Computed values

1. CaSnTeO6 (P312), +3% strain applied along the [1-100] axis: SG4 m_e* 0.41 m₀
2. Na2InBO4 (I-4): TASK m_e* 0.53 m₀
3. germanium carbide (P3m1), at a pressure of 4 GPa: DFT-LDA m_e* 0.48 m₀
4. C2H5N3O3 (Cc), at a pressure of 1 GPa: rVV10 m_e* 2.24 m₀
5. AgZn2GaTe4 (I-42m): N12 m_e* 0.07 m₀
6. SrMg2Te3 (P-3m1): MS2 m_e* 0.29 m₀
7. potassium niobate (P4mm): HSE06 hybrid DFT (remark: doubtful: the cells may differ in a second way, such as a distortion that only some of them made, so their differences needn't come from the stated change) m_e* 0.43 m₀
8. Na3SiTe3 (C2/m): DFT (PBEsol) m_e* 0.38 m₀
9. molybdenum diselenide (P-6m2), at a pressure of 1 GPa: SOGGA11 m_e* 0.62 m₀ [expt.: MoSe2 (P63/mmc): electron mass 0.8 m_e (monolayer)]
10. KAuC2N2 (R-3m): TASK m_e* 0.99 m₀
11. Ca2MgMoO6 (C2/m): DFT (PBEsol) m_e* 1.31 m₀
12. CdPb4S4Se (R3m): DFT (PBEsol) m_e* 0.14 m₀
13. ordered Cd0.75Zn0.25Te (R3m): mBJ m_e* 0.15 m₀
14. Sc3Ga2Al2N7 (R3m): HSE06 hybrid DFT m_e* 0.44 m₀
15. Cd3ZnSe4 (P-43m): HSE06 hybrid DFT m_e* 0.12 m₀
16. ordered Mg2Sn0.5Si0.5O4 (P3m1), uniaxial strain ∥ [1-100]: +2%, transverse dimensions constant: r2SCAN meta-GGA m_e* 0.45 m₀